4H-SiC (P63mc, hexagonal), complex formed by interstitial fluorine and interstitial fluorine, 4H structure, net charge 0 | r²SCAN (remark: such values missed their lab check) | initial-state C 1s binding-energy shift from the perfect crystal (one atom 1.7 Å from the defect's centre) 1.59 eV | initial-state C 1s binding-energy shift from the perfect crystal (one atom 2.4 Å from the defect's centre, the lower in value of 2 sorts there) -0.23 eV | initial-state C 1s binding-energy shift from the perfect crystal (one atom 2.4 Å from the defect's centre, the higher in value of 2 sorts there) -0.05 eV | initial-state C 1s binding-energy shift from the perfect crystal (one atom 2.8 Å from the defect's centre) -0.22 eV | initial-state C 1s binding-energy shift from the perfect crystal (one atom 3.0 Å from the defect's centre, the lower in value of 2 sorts there) -0.31 eV | initial-state C 1s binding-energy shift from the perfect crystal (one atom 3.0 Å from the defect's centre, the higher in value of 2 sorts there) -0.13 eV
C (Fd-3m, cubic), complex formed by a carbon interstitial and silicon at a substitutional site, charge state -2 | r²SCAN (remark: such values missed their lab check) | initial-state C 1s binding-energy shift from the perfect crystal (one atom 2.6 Å from the defect's centre) -2.71 eV | initial-state C 1s binding-energy shift from the perfect crystal (one atom 2.8 Å from the defect's centre) -2.99 eV | initial-state C 1s binding-energy shift from the perfect crystal (mean over 2 atoms 3.0 Å from the defect's centre) -1.65 eV | initial-state C 1s binding-energy shift from the perfect crystal (mean over 2 atoms 3.1 Å from the defect's centre) -1.72 eV